With PBEsol + non-self-consistent spin-orbit coupling on rescaled r2SCAN geometries, we obtain for a suspended (112)-oriented film, 0.66 nm in thickness, of tetragonal niobium phosphide [#109] (thickness: 6 atomic layers, non-equivalent faces, top termination: Nb, top-side adsorbate: F (ordered, 3.4 atoms/nm²), T = 300 K, J ∥ [11-1]) (remark: not checked against measurements; functionals differ widely on its moments) a Sharvin conductance per width GSh/W at a Fermi-level offset of -0.2 eV of 1.86 G₀/nm, a Sharvin conductance per width GSh/W at a Fermi-level offset of -0.1 eV of 1.91 G₀/nm, a Sharvin conductance per width GSh/W at a Fermi-level offset of +0.1 eV of 2.59 G₀/nm and a Sharvin conductance per width GSh/W at a Fermi-level offset of +0.2 eV of 1.90 G₀/nm.

With r2SCAN, we obtain for an O atom (bonded to 1 In and 3 Zn at 1.97 to 2.14 Å) in non-crystalline In-Zn oxide of metal composition In:Zn = 1:5 (no defects, quench #4) (remark: such values missed their lab check; a learned potential made the glass) a ¹⁷O quadrupole coupling constant (C_Q) of 3.87 MHz and an asymmetry parameter of the nuclear quadrupole interaction of 0.35.

With DD-r2SCAN, we obtain for silver substituting for silicon in zinc-blende silicon carbide (lowest formation energy configuration for each q) (remark: the spin is unsure; not checked against measurements) a charge-state transition level (0/-) referenced to the VBM of 1.81 eV, a ∂(ε(0/-1) − E_VBM)/∂P of 4 meV/GPa and a pressure coefficient of the depth of the (0/-1) charge transition level below the conduction band edge of -5 meV/GPa.

With r2SCAN, we obtain for an O atom (neighbours Zn at 1.88 Å (which has 4 O), Ga at 1.88 Å (4 O), Zn at 2.07 Å (3 O), Zn at 2.25 Å (4 O); 2.67 Å from the defect) at interstitial H (charge -1; as H on metal; nearest metals Zn at 1.6 Å, Zn at 1.8 Å, Ga at 2.9 Å, Zn at 3.2 Å and Zn at 3.3 Å) in non-crystalline Ga-Zn oxide of metal composition Ga:Zn = 1:1 (remark: not checked against measurements; a learned potential made the glass; usually not the lowest form at this charge; without the cell's charged background, about 0.2 eV higher per unit of positive charge; with the core hole its sign may differ) an O 1s binding energy shift without final-state effects, relative to the O average in the defect-free film of -0.37 eV and an O 1s binding energy shift in the initial-state approximation, relative to the same atom without the defect of -0.69 eV.

Calculations on the ligand transfer F* + SiCl2(CH3)2 → Cl* + SiFCl(CH3)2, which hands Cl to a top Al atom (originally bonded to 5 F) on α-AlF3(11-20) (1.39 nm² cell) with r2SCAN+rVV10 yield a qTS(Al) of the reacting atom (Bader) of 2.63 e, a qTS(F) of the reacting atom (Bader) of -0.91 e, a qTS(Si) of the reacting atom (Bader) of 2.93 e and a qTS(Cl) of the reacting atom (Bader) of -0.74 e.

Calculations on the reaction HfH(cyclo[CCHCHCHCH])(NH)* → HfH(NH)* + cyclo[CCHCHCHCH]* on Hf/N-terminated HfN(100) with harmonic transition-state theory on r2SCAN+rVV10//rev-vdW-DF2 (remark: the same calculation in rev-vdW-DF2 missed its lab check on barriers; a much lower path may exist) yield a log10 of the rate constant of the forward reaction in s⁻¹ at 200 °C of -9.2, a log10 of the rate constant of the forward reaction in s⁻¹ at 300 °C of -5.3, a log10 of the rate constant of the forward reaction in s⁻¹ at 400 °C of -2.5 and a log10 kb (s⁻¹ per site, unit coverages) at 300 °C of 6.9.

Calculations on self-trapped holes (a peroxide at charge +2) in amorphous Ga-Zn oxide (Ga:Zn = 5:1) (within a few Å of an O atom contributing to the VBM, initially threefold coordinated by Ga (1.82, 1.86, 1.92 Å), electron chemical potential at the CBM, perfect film as reference) with HSE06 (relaxed in HSE06) (remark: a learned potential made the glass; not checked against measurements, and a related check on crystals missed; one site in one model) yield a formation energy at charge +2 of 5.29 eV.

With HSE06+D3(BJ), we obtain for Mo substituting for Al near the interface of amorphous Al2O3 on single-layer MoS2 (2.3 Å into the amorphous Al2O3 from interface 1, at a site bonded to 4 O, Fermi level at the VBM of monolayer MoS2, against bcc Mo and fcc Al) (remark: one site in one model; a hybrid's energy for a metal is a doubtful reference; not checked against measurements) a formation energy of the defect with charge q = +1 of 3.20 eV and a formation energy of the defect with charge q = 0 of 5.70 eV.

With r2SCAN+rVV10, we obtain for the band of the C-H stretch of CH bonded to two C and Cu (4 modes per cell) at the reacting site after the step RuCp2 → Ru(C5H5)* + C5H5* on clean Cu(111) (in-plane cell area of 0.9 nm²) (remark: such values missed their lab check in r2SCAN+rVV10; the product may have lower forms) an intensity-weighted centroid of the harmonic frequencies of 3179 1/cm, an anharmonic frequency (Morse estimate) of 3051 1/cm and a harmonic band position after H → D exchange of 2355 1/cm.

Calculations on H2 adsorbed on Rh(211) precovered with 7.5 O per nm² (1.07 nm² cell) with RPBE//rev-vdW-DF2 (remark: the same calculation in rev-vdW-DF2 missed its lab check on clean surfaces) yield an adsorption energy (negative values indicate binding) of -0.07 eV.

Calculations on the surface reaction Si3H8_ad → SiH3SiH2SiH2_ad + H_ad on Si-terminated MoSi2(112) (tetragonal phase) in the presence of 14.5 coadsorbed F per nm² (in-plane cell area 1.24 nm²) with harmonic transition-state theory on RPBE//rev-vdW-DF2 (remark: the layer has a lower arrangement that the search missed; the barrier may be far too high, as the path may not begin at the reactant's lowest pose; the surface itself rearranges; counts from the reactant's rearranged layer; the top may be too high, as its layer is in a higher form than the reactant's; may include a further rebuilding of the surface) yield a log10 of the reactive uptake coefficient at 300 °C, excluding site blocking by the layer of -27.4.

With rev-vdW-DF2, we obtain for P in place of one Si atom 3.4 Å below the Si/Ti-terminated TiSi(210) surface (axes b < c < a) a perpendicular height of phosphorus measured from the outermost atoms of the clean surface of -3.35 Å, a distance of P from the ideal lattice position of 0.00 Å, a P–Si nearest-neighbour distance of 2.42 Å, a P–Ti nearest-neighbour distance of 2.45 Å, a Bader net atomic charge Q(P) of -1.64 e and a largest host-lattice atomic displacement u_max of 0.06 Å.